Calculated properties

formula & space group & system & method & electronic density of states near the Fermi level (within about 0.4 eV) [states/eV per atom] & degree of spin polarisation around E$_{F}$ [%] & maximum site-projected spin moment [μB] \\
\hline
NbPt2 & Immm & Cr substituting for Nb, 1 in 9 & r2SCAN+rVV10 & 0.542 & 1.35 & 3.037 \\